{"compound": "Sn2VSc", "space_group": "Pmn2_1", "method": "PBEsol", "formation energy [eV atom⁻¹]": -0.17}
{"compound": "SnZn4SiGe2N8", "space_group": "P1", "method": "PBEsol", "formation energy [eV atom⁻¹]": -0.40}